Formula	Space group	Case	Theory	Result
InSc2AlO6	R3, rhombohedral	-	LDA	density 5.047 g/cm³; mean distance to the nearest neighbour 1.963 Å; lattice constant a 5.193 Å; lattice constant c 13.85 Å; mean distance from Sc to its 6 nearest neighbours 2.104 Å
CoPd	P-6m2, hexagonal	3 + 3 superlattice	GGA-PBEsol	density 10.83 g/cm³; mean distance to the nearest neighbour 2.508 Å; lattice constant a 2.637 Å; lattice constant c 12.63 Å; mean distance from Co to its 12 nearest neighbours 2.554 Å; mean distance from Pd to its 12 nearest neighbours 2.683 Å
Al2B2N2AsP	P3m1, trigonal	2 + 2 superlattice	GGA-PBE	density 3.590 g/cm³; mean distance to the nearest neighbour 1.790 Å; lattice constant a 3.221 Å; lattice constant c 21.57 Å; mean distance from P to its 3 nearest neighbours 2.006 Å; mean distance from As to its 3 nearest neighbours 2.044 Å
ScTlSeS	P21/m	2 + 2 superlattice	GGA-PBEsol	density 6.348 g/cm³; mean distance to the nearest neighbour 2.737 Å; lattice constant a 8.644 Å; lattice constant b 3.817 Å; lattice constant c 11.61 Å; β of the conventional cell 100.2 °
Ag2Cu4SnAu	P3m1, trigonal	2 + 2 superlattice	GGA-PBEsol	density 10.58 g/cm³; mean distance to the nearest neighbour 2.592 Å; lattice constant a 2.875 Å; lattice constant c 34.45 Å; mean distance from Au to its 12 nearest neighbours 2.833 Å; mean distance from Sn to its 12 nearest neighbours 2.913 Å
Li2TaNbO6	R3, rhombohedral	2 + 2 superlattice	GGA-PBEsol	density 6.097 g/cm³; mean distance to the nearest neighbour 1.925 Å; lattice constant a 5.127 Å; lattice constant c 27.54 Å; mean distance from Ta to its 6 nearest neighbours 1.988 Å; mean distance from Nb to its 6 nearest neighbours 1.992 Å
Sn2SSeTe2	P3m1, trigonal	-	PBE+D3(BJ)	density 6.242 g/cm³; mean distance to the nearest neighbour 2.784 Å; lattice constant a 3.901 Å; lattice constant c 12.18 Å; mean distance from Sn to its 6 nearest neighbours 2.824 Å
TiCrNi2Sb2	R3m, rhombohedral	-	GGA-PBEsol	density 7.600 g/cm³; mean distance to the nearest neighbour 2.508 Å; lattice constant a 4.152 Å; lattice constant c 20.23 Å; mean distance from Ni to its 8 nearest neighbours 2.539 Å
SiGeTeS3	P2, monoclinic	2 + 2 superlattice	GGA-PBE	density 3.256 g/cm³; mean distance to the nearest neighbour 2.248 Å; lattice constant a 6.188 Å; lattice constant b 5.803 Å; lattice constant c 9.251 Å; β of the conventional cell 95.02 °
CsLuScCAs	P4mm	2 + 2 superlattice	GGA-PBEsol	density 4.834 g/cm³; mean distance to the nearest neighbour 2.608 Å; lattice constant a 4.505 Å; lattice constant c 29.78 Å; mean distance from Lu to its 2 nearest neighbours 2.337 Å; mean distance from Sc to its 2 nearest neighbours 2.302 Å
Al2SbAs	P-4m2, tetragonal	1 + 1 superlattice	GGA-PBE	density 3.886 g/cm³; mean distance to the nearest neighbour 2.560 Å; lattice constant a 4.232 Å; lattice constant c 5.980 Å; mean distance from As to its 4 nearest neighbours 2.527 Å; mean distance from Sb to its 4 nearest neighbours 2.658 Å
AlGaNP	Pm, monoclinic	3 + 3 superlattice	GGA-PBE	density 3.738 g/cm³; mean distance to the nearest neighbour 2.059 Å; lattice constant a 6.107 Å; lattice constant b 3.514 Å; lattice constant c 17.59 Å; β of the conventional cell 90.01 °
LuZr	P-3m1, trigonal	4 + 4 superlattice	GGA-PBE	density 8.514 g/cm³; mean distance to the nearest neighbour 3.239 Å; lattice constant a 3.358 Å; lattice constant c 21.27 Å; mean distance from Lu to its 12 nearest neighbours 3.374 Å; mean distance from Zr to its 12 nearest neighbours 3.275 Å
Fe2Co2NiPd	P3m1, trigonal	2 + 2 superlattice	GGA-PBEsol	density 9.479 g/cm³; mean distance to the nearest neighbour 2.478 Å; lattice constant a 2.548 Å; lattice constant c 24.59 Å; mean distance from Ni to its 12 nearest neighbours 2.507 Å; mean distance from Pd to its 12 nearest neighbours 2.594 Å
Li2HfV	Pmmm	-	GGA-PBEsol	density 6.105 g/cm³; mean distance to the nearest neighbour 2.600 Å; lattice constant a 2.998 Å; lattice constant b 4.249 Å; lattice constant c 5.196 Å; mean distance from V to its 12 nearest neighbours 2.925 Å
TaNbCN	P3m1, trigonal	4 + 4 superlattice	GGA-PBEsol	density 11.65 g/cm³; mean distance to the nearest neighbour 2.186 Å; lattice constant a 3.017 Å; lattice constant c 21.69 Å; mean distance from N to its 6 nearest neighbours 2.219 Å; mean distance from C to its 6 nearest neighbours 2.196 Å